Calculated properties

[GGA-PBEsol] W (Im-3m), Co on W's site: μ_Co of the defect atom (local, > 0 if aligned with the cell moment) = 1.42 Bohr magnetons
[RPBE] tungsten silicide (WSi2) (I4/mmm), Co_Si center: μ_Co of the defect atom (local, > 0 if aligned with the cell moment) = 1.35 Bohr magnetons
[RPBE] Ru2Al3 (I4/mmm), Co_Al center, crystallographic Al site with multiplicity 4 and Wyckoff letter e: μ_Co of the defect atom (local, > 0 if aligned with the cell moment) = 1.68 Bohr magnetons
[RPBE] copper dialuminide (CuAl2) (I4/mcm), Co_Al center (remark: it's magnetic in only some functionals): μ_Co of the defect atom (local, > 0 if aligned with the cell moment) = 1.09 Bohr magnetons
[RPBE] elemental tantalum (Ta) (Im-3m), Co_Ta center (remark: it's magnetic in only some functionals): μ_Co of the defect atom (local, > 0 if aligned with the cell moment) = 0.00 Bohr magnetons
[RPBE] columbium (Nb) (Im-3m), Co_Nb center (remark: it's magnetic in only some functionals): μ_Co of the defect atom (local, > 0 if aligned with the cell moment) = 0.00 Bohr magnetons
[RPBE] nickel monoaluminide (NiAl) (Pm-3m), Co_Al center: μ_Co of the defect atom (local, > 0 if aligned with the cell moment) = 1.55 Bohr magnetons
[GGA-PBEsol] cobalt monosilicide (CoSi) (P213), Co_i center: μ_Co of the defect atom (local, > 0 if aligned with the cell moment) = 0.57 Bohr magnetons
[GGA-PBEsol] CuAl (C2/m), Co_Al center, Al site, Wyckoff position 2d, β = 125° (remark: it's magnetic in only some functionals): μ_Co of the defect atom (local, > 0 if aligned with the cell moment) = 0.00 Bohr magnetons
[RPBE] RuSi (Pm-3m), Co on Si's site: μ_Co of the defect atom (local, > 0 if aligned with the cell moment) = 1.70 Bohr magnetons
[RPBE] ruthenium monoaluminide (RuAl) (Pm-3m), Co_Ru center (remark: it's magnetic in only some functionals): μ_Co of the defect atom (local, > 0 if aligned with the cell moment) = 0.00 Bohr magnetons
[GGA-PBEsol] Mo3Al (Pm-3n), Co_Mo center (remark: it's magnetic in only some functionals): μ_Co of the defect atom (local, > 0 if aligned with the cell moment) = 0.00 Bohr magnetons